We ran RPBE on r2SCAN+rVV10 geometries on a ferroelectric Pca2_1 HfO₂(001) film sandwiched between Pd(111) electrodes under short-circuit conditions (sharp-interface monodomain model, 8 cation planes, fcc Pd strained to the film's in-plane cell, cubic fluorite reference for P) (remark: the same calculation in HSE06 missed its lab check; the electrode is strained by up to 5.3%; an electrode reconstructed) and found that its conduction-band offset from the electrode Fermi level (P away from the interface) is 2.63 eV, its electron Schottky barrier height with polarization pointing toward the interface is 3.01 eV, its hole injection barrier at the electrode from which the polarization points away is 1.97 eV and its hole Schottky barrier height with polarization pointing toward the interface is 1.59 eV.
We ran r2SCAN+rVV10 on the Pt(111)/wz-Al₀.₆₇Sc₀.₃₃N(0001)/Pt(111) heterostructure under short-circuit conditions (8 cation planes thick, ordered alloy with zigzag chains of the rarer cation, fcc Pt strained to fit the film, abrupt single-domain model, with Mg in place of all the outermost cations at its top interface, polarized away from the top interface) (remark: the same calculation in HSE06 missed its lab check) and found that its conduction-band offset from the electrode Fermi level (P away from the interface) is 2.17 eV, its electron Schottky barrier height with polarization pointing toward the interface is 2.11 eV, its hole injection barrier at the electrode from which the polarization points away is 1.10 eV and its hole Schottky barrier height with polarization pointing toward the interface is 1.15 eV.
We ran TASK on r2SCAN+rVV10 geometries on a shorted Al₀.₇₅Sc₀.₂₅N thin-film capacitor (wurtzite structure, (0001) orientation) with ZrB₂(0001) electrodes terminated by boron (thickness 8 cation layers, zigzag-chain ordering of the minority cation, ZrB₂ in the AlB₂ structure strained to the film's in-plane lattice, single domain, abrupt interfaces) (remark: the same calculation in HSE06 missed its lab check) and found that its conduction-band offset from the electrode Fermi level (P away from the interface) is 2.06 eV, its electron Schottky barrier height with polarization pointing toward the interface is 3.35 eV, its hole injection barrier at the electrode from which the polarization points away is 2.89 eV and its hole Schottky barrier height with polarization pointing toward the interface is 1.60 eV.
When tetragonal (P4mm) PbTiO₃(001) sandwiched between RuO₂-terminated SrRuO₃(001) electrodes under short-circuit conditions (tFE = 17 cation layers, PbO-terminated, film strain εxx = εyy = -1%, cubic perovskite SrRuO₃ strained to the FE lattice, sharp interfaces, single domain) is calculated with PBEsol with a finer k-mesh on r2SCAN+rVV10 geometries (remark: the same calculation in HSE06 missed its lab check; sensitive to spin; carriers spilled into the film in r2SCAN+rVV10, so barriers and fields reflect a pinned band edge, not the interface), the conduction-band offset from the electrode Fermi level (P away from the interface) is 1.08 eV, the electron Schottky barrier height with polarization pointing toward the interface is -0.15 eV, the hole injection barrier at the electrode from which the polarization points away is 0.57 eV and the hole Schottky barrier height with polarization pointing toward the interface is 1.80 eV.